AgAu₂ (Immm, orthorhombic) / DFT-LDA / minimum optical phonon frequency ω_min at the Γ point (imaginary modes negative): 74.98 cm-1
Mn₂CoFeGe₂ (P6̄m2, hexagonal) / MACE-MPA-0 (machine-learned potential) / minimum optical phonon frequency ω_min at the Γ point (imaginary modes negative): -78.58 cm-1